Task: estimate the r2SCAN+rVV10 result for a substrate-free HfO2 film with a thickness of 12 cation layers, cut parallel to the (101) plane of the polar Pca21 crystal (polar direction c, 36 Å² surface cell with 1 F⁻ attached to the positive face and 1 O exchanged for F on the negative face) (remark: not checked against measurements).
Answer: mean bond length of F bound to 1 cation (at the polarization's negative face) 1.91 Å, mean Bader charge of F bound to 1 cation (at the polarization's negative face) -0.70 e, average M–O_3c bond length on the negative polar face 2.11 Å and mean net atomic charge from Bader analysis for oxygen bonded to 3 cations on the face at the negative end of the polarisation -1.31 e

Q: What does r2SCAN ΔSCF on HSE06 geometries give for the mean line of the regular Si atoms inside the amorphous SiO2 on the channel's lower face in a stack of ZrO2/SiO2 on Si(001) (remark: one small model of the interface; includes this model's interface dipole)?
A: The XPS binding energy of Si 2p with respect to the silicon valence band edge, calibrated to a single experimental line is 103.27 eV.

Q: What does DFT (PBEsol) give for Co_2 on α-cristobalite SiO2(101) with 4.9 F/nm² (lowest total energy among the structures sampled, no cluster-surface reaction) (remark: the same calculation in r2SCAN+rVV10 missed its lab check; the flat form isn't level)?
A: The energy gain per atom on clustering of isolated adatoms (positive if clustering is favourable) is 1.82 eV, the E_(N−1) + E_1 − E_N (adsorbed clusters and isolated adatom) is 3.63 eV, the formation energy per atom with respect to bulk metal is 3.84 eV and the E_b = (E_slab + n E_atom − E_cluster/slab)/n is 1.98 eV.

Q: What does DFT (r2SCAN) give for an O atom (bonded to 1 Ga and 2 Zn; 3.51 Å from the defect) at an O vacancy holding one H (charge +1; as H on metal; the missing O was bonded to 1 Ga and 2 Zn; nearest metals Ga at 1.8 Å, Zn at 2.1 Å, Zn at 2.8 Å, In at 3.1 Å and Ga at 3.7 Å) in low-density a-InGaZnO4 (ρ = 4.75 g/cm³) (remark: such values missed their lab check; a learned potential made the glass)?
A: The C_Q(¹⁷O) is 4.57 MHz and the EFG tensor asymmetry is 0.68.